First-principles data

## amorphous InGaZnO4 of low density (5.53 g/cm³), Zn atom (bonded to 5 O; 3.85 Å from the defect) at interstitial H (charge +1; as a hydroxyl; nearest metals In at 2.6 Å, In at 2.7 Å, Zn at 2.8 Å, Zn at 3.0 Å and In at 3.1 Å)
r2SCAN meta-GGA results
remark: such values missed their lab check; a learned potential made the glass
zinc-67 quadrupolar coupling C_Q: -15.2 MHz
quadrupole asymmetry parameter η: 0.77